| crystal | space group | functional | harmonic average of the effective mass of holes over crystal directions [m_0] | mixing energy relative to Ba<sub>2</sub>AuO<sub>2</sub>Cl and Ca<sub>2</sub>AuO<sub>2</sub>Cl in the R-3m structure [meV per atom] |
|---|---|---|---|---|
| BaCa<sub>3</sub>Au<sub>2</sub>O<sub>4</sub>Cl<sub>2</sub> | Pm | TM | 2.882 | 25.67 |